formula & space group & system & theory & remark & result \\
\hline
zircon-type HfSiO₄ & - & Fe substitutional on Hf, minimum-energy configuration at every charge state & HSE06 hybrid DFT & the supercell may bias an open shell's anisotropy; not checked against measurements & thermodynamic transition level ε(-1/-2) relative to the valence band maximum at a hydrostatic volumetric strain of -1.5% 4.176 eV; thermodynamic transition level ε(-1/-2) relative to the valence band maximum at a hydrostatic volumetric strain of +1.5% 3.860 eV; CTL (-1/-2) referenced to the valence band edge, -2% in-plane biaxial strain on (001) 4.310 eV; CTL (-1/-2) referenced to the valence band edge, +2% in-plane biaxial strain on (001) 3.737 eV; (-1/-2) charge transition level above the VBM at -1% strain under uniaxial stress along [100], most favorable defect orientation 4.087 eV; (-1/-2) charge transition level above the VBM at +1% strain under uniaxial stress along [100], most favorable defect orientation 3.950 eV \\
zinc blende InP & #216 & Ru substitutional on In, minimum-energy configuration at every charge state & HSE06 hybrid DFT & - & thermodynamic transition level ε(+1/0) relative to the valence band maximum at a hydrostatic volumetric strain of -1.5% 0.852 eV; thermodynamic transition level ε(+1/0) relative to the valence band maximum at a hydrostatic volumetric strain of +1.5% 0.869 eV; E_v-referenced +1/0 charge-state transition energy at -2% biaxial strain in the (001) plane, most favourable orientation 0.690 eV; E_v-referenced +1/0 charge-state transition energy at +2% biaxial strain in the (001) plane, most favourable orientation 0.679 eV; (+1/0) charge transition level above the VBM at -1% strain under uniaxial stress along [110], most favorable defect orientation 0.794 eV; (+1/0) charge transition level above the VBM at +1% strain under uniaxial stress along [110], most favorable defect orientation 0.784 eV \\
beta-Ga2O3 & C2/m & Si on Ga's site next to Zn on Ga's site, in its lowest form at each charge & HSE06 hybrid DFT & the supercell may bias an open shell's anisotropy; not checked against measurements & thermodynamic transition level ε(+1/0) relative to the valence band maximum at a hydrostatic volumetric strain of -1.5% 0.707 eV; thermodynamic transition level ε(+1/0) relative to the valence band maximum at a hydrostatic volumetric strain of +1.5% 0.765 eV; CTL (+1/0) referenced to the valence band edge, -2% in-plane biaxial strain on (001) 0.621 eV; CTL (+1/0) referenced to the valence band edge, +2% in-plane biaxial strain on (001) 0.783 eV; ε(+1/0) − E_VBM under [100] uniaxial stress at -1% strain 0.698 eV; ε(+1/0) − E_VBM under [100] uniaxial stress at +1% strain 0.775 eV \\
sapphire (Al₂O₃) & - & interstitial Fe atom, minimum-energy configuration at every charge state & HSE06 hybrid DFT & the spin is unsure; the supercell may bias an open shell's anisotropy; not checked against measurements & thermodynamic transition level ε(+2/+1) relative to the valence band maximum at a hydrostatic volumetric strain of -1.5% 4.710 eV; thermodynamic transition level ε(+2/+1) relative to the valence band maximum at a hydrostatic volumetric strain of +1.5% 4.625 eV; CTL (+2/+1) referenced to the valence band edge, -2% in-plane biaxial strain on (001) 4.791 eV; CTL (+2/+1) referenced to the valence band edge, +2% in-plane biaxial strain on (001) 4.308 eV; ε(+2/+1) − E_VBM under [100] uniaxial stress at -1% strain 4.692 eV; ε(+2/+1) − E_VBM under [100] uniaxial stress at +1% strain 4.601 eV \\
4H-SiC & - & O–Ga defect pair (Oᵢ–Ga_Si), minimum-energy configuration at every charge state & HSE06 hybrid DFT & the pair may not be bound; not checked against measurements & thermodynamic transition level ε(0/-1) relative to the valence band maximum at a hydrostatic volumetric strain of -1.5% 1.546 eV; thermodynamic transition level ε(0/-1) relative to the valence band maximum at a hydrostatic volumetric strain of +1.5% 1.542 eV; CTL (0/-1) referenced to the valence band edge, -2% in-plane biaxial strain on (001) 1.902 eV; CTL (0/-1) referenced to the valence band edge, +2% in-plane biaxial strain on (001) 1.161 eV; (0/-1) charge transition level above the VBM at -1% strain under uniaxial stress along [100], most favorable defect orientation 1.465 eV; (0/-1) charge transition level above the VBM at +1% strain under uniaxial stress along [100], most favorable defect orientation 1.406 eV \\
hexagonal GaN & - & Zn–B defect pair (Zn_Ga–B_Ga), minimum-energy configuration at every charge state & HSE06 hybrid DFT & not checked against measurements & thermodynamic transition level ε(0/-1) relative to the valence band maximum at a hydrostatic volumetric strain of -1.5% 0.469 eV; thermodynamic transition level ε(0/-1) relative to the valence band maximum at a hydrostatic volumetric strain of +1.5% 0.719 eV; CTL (0/-1) referenced to the valence band edge, -2% in-plane biaxial strain on (001) 0.203 eV; CTL (0/-1) referenced to the valence band edge, +2% in-plane biaxial strain on (001) 0.883 eV; (0/-1) charge transition level above the VBM at -1% strain under uniaxial stress along [100], most favorable defect orientation 0.517 eV; (0/-1) charge transition level above the VBM at +1% strain under uniaxial stress along [100], most favorable defect orientation 0.642 eV \\
o-HfO₂ & #29 & N–N defect pair (N_O–N_O), minimum-energy configuration at every charge state & HSE06 hybrid DFT & the spin is unsure; the supercell may bias an open shell's anisotropy; its two charges lie on unlike sites or axes; not checked against measurements & thermodynamic transition level ε(+3/+2) relative to the valence band maximum at a hydrostatic volumetric strain of -1.5% 1.865 eV; thermodynamic transition level ε(+3/+2) relative to the valence band maximum at a hydrostatic volumetric strain of +1.5% 2.044 eV; CTL (+3/+2) referenced to the valence band edge, -2% in-plane biaxial strain on (001) 1.667 eV; CTL (+3/+2) referenced to the valence band edge, +2% in-plane biaxial strain on (001) 2.345 eV; ε(+3/+2) − E_VBM under [100] uniaxial stress at -1% strain 1.840 eV; ε(+3/+2) − E_VBM under [100] uniaxial stress at +1% strain 2.062 eV \\